Calculated properties

r2SCAN+rVV10 predicts that Ta2Se (001) grown on bismuth metasilicate (100) has a shortest distance across of 3.15 Å and an interface dipole of -0.162 eV.

r2SCAN+rVV10 predicts that 1L-molybdenum disulfide/1L-BiClTe has a binding energy of 14.0 meV/Å², a spacing of 3.57 Å and an interface dipole of 0.0708 eV.